WC run on ZrSSe, sheet (remark: doubtful) finished: electron affinity = 5.18 eV
PBE run on BiSbTe3, sheet finished: electron affinity = 4.45 eV
r²SCAN run on vanadium oxymonochloride (VOCl), two-dimensional structure, -1% in-plane biaxial strain finished: electron affinity = 5.55 eV
PBE run on plumbous oxide (PbO), two-dimensional structure, -0.5% in-plane biaxial strain finished: electron affinity = 2.02 eV
r2SCAN+rVV10 run on Sn2TiS6, two-dimensional structure finished: electron affinity = 5.79 eV
r²SCAN run on manganous bromide (MnBr2), two-dimensional structure finished: electron affinity = 3.88 eV
r²SCAN run on CdMgCl4, two-dimensional structure, uniaxial strain of +4% in the sheet plane, transverse to the shortest primitive vector, no Poisson relaxation finished: electron affinity = 3.34 eV
PBEsol run on W2MoTe2SSe3, sheet, -0.75% biaxial strain in its plane (remark: doubtful) finished: electron affinity = 3.57 eV